| formula | symmetry | system | functional | inertial effective mass at room temperature for electron doping of 10¹⁸ cm⁻³ [m_0] | Fermi surface complexity factor at an electron concentration of 10¹⁸ cm⁻³ and 300 K | peak thermoelectric power factor (PF) for electrons along the most favorable axis at room temperature with a constant relaxation time of 10 fs [μW/(cm K²)] | hole conductivity effective mass at p = 10¹⁸ cm⁻³ and 300 K [m_0] | hole complexity factor at p = 10¹⁸ cm⁻³ and T = 300 K | (S²σ)_max for hole doping along the highest-PF axis (CRTA, τ = 10 fs, T = 300 K) [μW/(cm K²)] |
|---|---|---|---|---|---|---|---|---|---|
| SbAsTe3 | P3m1 | temperature: 300, doping: 18 | r²SCAN | 0.13 | 14.5 | 48.0 | 0.25 | 7.9 | 16.7 |